First-principles data

Task: estimate the WC result for CuPt2IrAl4 (No. 65).
Answer: density of states within about 0.2 eV of the Fermi level 0.367 states/eV per atom

Task: estimate the vdW-DF-cx result for Mg3LaHf2 (No. 123) (remark: doubtful).
Answer: density of states within about 0.2 eV of the Fermi level 1.056 states/eV per atom

Task: estimate the r2SCAN+D3(BJ) result for Ga3PAs2 (P-3m1).
Answer: density of states within about 0.2 eV of the Fermi level 0.438 states/eV per atom

Task: estimate the vdW-DF-cx result for SnSiAs2 (No. 122).
Answer: density of states within about 0.2 eV of the Fermi level 0.087 states/eV per atom